Computed values

According to PBE+D3, an isolated sheet of Bi4AsTe4Cl [C2/m] (1L) (remark: doubtful: it includes the strain energy of another functional's geometry) has an E_f of -0.19 eV/atom.
According to PET-OMat-S (machine-learned potential), the silver copper antimonide Ag2CuSb [Pmn21] has a cell volume per atom of 18.3 Å³ per atom.
According to PBEsol, Hf3AlC [Cmcm] has an E_f of -0.64 eV/atom.
According to vdW-DF-C09, P replacing S (P_S) (site 2 of 2) in Mo2S2SeTe [P3m1] (1 out of 8) has a theoretical ε(lowest unoccupied) − ε(highest occupied) of 0.000 eV.
According to PBE, Cd replacing Al (Cd_Al) in scandium aluminum nitride Sc3Al2N5 [R-3m] (1 out of 8) (remark: doubtful) has a total spin magnetic moment of the cell of 0.412 Bohr magnetons and a largest local spin magnetic moment μ_spin of 0.042 Bohr magnetons.
According to PBE, a neutral Li interstitial defect (Li_i) in Sn3GeSi2N8 [Pm] (28-atom host supercell) has a maximum change in position of a host atom of 0.233 Å.
At the PBE level, the (111) surface of Zr3Al [Pm-3m] (10.1 Å film) shows an average distance from each atom to its closest neighbor of 3.012 Å, a z_max − z_min of the slab's atomic positions of 7.548 Å and a separation of the closest pair of atoms of 2.980 Å.
At the r2SCAN level, Si replacing Ga (Si_Ga) (next to 6 Gd and 3 Mg) in Mg-Gd-Ga compound MgGdGa [P-62m] (dopant: Si, 11.1%) (remark: doubtful) shows an electronic DOS in a window of about ±0.4 eV centered on the Fermi energy of 0.341 states/eV per atom and a spin polarization near E_F of 39.20 %.
At the rVV10 level, the (110) surface of CsCl-type MgRh [Pm-3m] (4.4 Å film) shows a WF of 4.06 eV.
According to HSE06@PBE, the (10-10) surface of MgSn2Br6 [P-31m] (18.2 Å film) has a conduction band minimum below the vacuum level of 3.55 eV.
At the HSE06@PBE level, an isolated sheet of 2H-WTe2 (2-layer stack) shows a theoretical direct gap E_g,dir of 1.588 eV.
At the PBE level, Cu replacing Zn (Cu_Zn) (next to 2 Se and 2 Te) in Zn4SSeTe2 [Amm2] (dopant: Cu, 6.25%) shows a unit cell dimension a of 4.166 Å, a lattice parameter b of 8.253 Å, a c-axis lattice parameter of 11.80 Å, a mean distance between the dopant and its 4 nearest neighbours of 2.501 Å and a relative change in volume per atom of -0.892 %.
At the r2SCAN level, Cl replacing S (Cl_S) (site 4 of 8) in cadmium zinc sulfide Cd3Zn5S8 [P3m1] (dopant: Cl, 12.5%) shows a unit cell dimension a of 3.946 Å, a c-axis lattice parameter of 26.76 Å, a mean distance between the dopant and its 4 nearest neighbours of 2.656 Å and a relative change in volume per atom of 4.120 %.
At the PBEsol level, a (10-10)-oriented surface of aluminum vanadium carbide AlVC2 [P63mc] (14.3 Å thin film) shows an ionization energy of 5.18 eV.
At the optB88-vdW level, a sheet of TaNbWS6 [Cm] (2 layers) shows an electronic DOS in a window of about ±0.2 eV centered on the Fermi energy of 0.234 states/eV per atom.
At the PBEsol level, a rutile VO2(100) slab [P42/mnm] (9.1 Å thin film) shows an electronic DOS in a window of about ±0.2 eV centered on the Fermi energy of 0.416 states/eV per atom, a spin polarization near E_F of 87.71 % and a largest local spin magnetic moment μ_spin of 0.967 Bohr magnetons.
At the LDA level, a (11-20)-oriented surface of molybdenum phosphide MoP [P-6m2] (8.0 Å thin film) shows an electronic DOS in a window of about ±0.2 eV centered on the Fermi energy of 0.959 states/eV per atom.
According to PBE, an orthorhombic NiGe(100) slab (8.1 Å thin film) has a surface energy σ of 1.68 J m⁻².
At the PBEsol level, Cd6Se3Te2S [Cm] shows a mean interatomic distance between tellurium and its 4 nearest neighbouring atoms of 2.784 Å and a mean interatomic distance between sulfur and its 4 nearest neighbouring atoms of 2.536 Å.
According to PBE, the (100) surface of D023 HfAl3 [I4/mmm] (4.0 Å film) has a theoretical E_gap of 0.00 eV. In the lab, bulk HfAl3 (I4/mmm) shows a band gap of 0 eV (metallic, no gap).
At the PBEsol level, In2Sc3AlN6 [Cm] shows a hole effective mass (harmonic mean over directions) of 0.726 mₑ.
At the LDA level, a CaBrCl(110) slab [P2/m] (10.6 Å thin film) shows a theoretical direct gap E_g,dir of 4.363 eV.
According to AM05, a GaAlNP(11-20) slab [P3m1] (6.9 Å thin film) has a conduction band minimum below the vacuum level of 3.66 eV.
According to HSE06, neutral Si on the Ge site (Si_Ge) (site 2 of 5) in SnSi4Ge5 [Imm2] (30-atom host supercell) has a theoretical largest energy gap near the Fermi level of 0.690 eV and a theoretical ε(lowest unoccupied) − ε(highest occupied) of 0.690 eV.
According to PBE, InAlNSb [P3m1] has a cell volume per atom of 22.2 Å³ per atom.
According to r2SCAN, a neutral C vacancy defect (v_C) in Ge3Si2C [P3m1] (24-atom host supercell) has an electronic DOS in a window of about ±0.4 eV centered on the Fermi energy of 0.138 states/eV per atom.
At the r2SCAN level, O replacing F (O_F) in calcium fluoride CaF2 [Fm-3m] (1 out of 16) shows a total spin magnetic moment of the cell of 1 Bohr magnetons and a largest local spin magnetic moment μ_spin of 0.717 Bohr magnetons.
At the SevenNet-0 (machine-learned potential) level, a Ca2NF(11-20) slab [R-3m] (7.1 Å thin film) shows a surface energy σ of 0.92 J m⁻².
At the PBE level, neutral Te on the S site (Te_S) in a sheet of MoSTe (36-atom host supercell) (remark: doubtful) shows an ionization energy of 4.51 eV.
According to PBEsol, neutral S on the Te site (S_Te) in a sheet of HfZrS3Te (36-atom host supercell) (remark: doubtful) has a WF of 5.14 eV.
At the PBEsol level, the osmium ruthenium phosphide OsRuP4 [P21/c] shows a mass density of 7.967 g/cm^3, an average distance from each atom to its closest neighbor of 2.273 Å, a unit cell dimension a of 5.774 Å, a lattice parameter b of 5.880 Å, a c-axis lattice parameter of 5.859 Å and a cell angle beta (conventional cell) of 119.5 °.
According to PBEsol, a Mg2SnSiN4(100) slab [I-4] (4.7 Å thin film) has a surface energy σ of 1.61 J m⁻².